Task: estimate the r²SCAN result for Ru2B3 [No. 194].
Answer: rms displacement at 298 K (Ru, c) 0.039 Å, rms displacement at 298 K (Ru, perpendicular to c) 0.046 Å, rms displacement at 298 K (B, c) 0.060 Å and rms displacement at 298 K (B, perpendicular to c) 0.063 Å

Task: estimate the r²SCAN result for RbP4N7 [No. 62] (remark: without LO-TO splitting).
Answer: top optical phonon 1350 cm-1

Q: What does r2SCAN+SOC give for holes in Ag2HgGeTe4 [I-4] (remark: The undoped crystal's own electrons and holes change the coefficient by 10 μV/K or more up to 10¹⁹ per cm³ at 300 K, up to 10¹⁹ at 600 K and up to 10²⁰ at 900 K, and the second set's often at heavier doping and lower temperature too. Those values, of which some even have their sign reversed, hang on the gap, and on giving electrons and holes the same relaxation time. r2SCAN usually makes a gap too narrow. HSE06 gives these bands a gap of 0.33 eV)?
A: The highest power factor over relaxation time (with a coefficient of at least 100 microvolt per K, 600 K) is 16 ×10¹⁰ W/(m K² s).

Q: What does r2SCAN+SOC give for n-type carriers in LiSrN [No. 131] (remark: The undoped crystal's own electrons and holes change the coefficient by 10 μV/K or more up to 10¹⁸ per cm³ at 900 K, and the second set's often at heavier doping and lower temperature too. Those values hang on the gap, and on giving electrons and holes the same relaxation time. r2SCAN usually makes a gap too narrow. HSE06 gives these bands a gap of 1.14 eV)?
A: The highest power factor over relaxation time (300 K) is 2.2 ×10¹⁰ W/(m K² s), the highest power factor over relaxation time (600 K) is 6.0 ×10¹⁰ W/(m K² s) and the highest power factor over relaxation time (900 K) is 11 ×10¹⁰ W/(m K² s).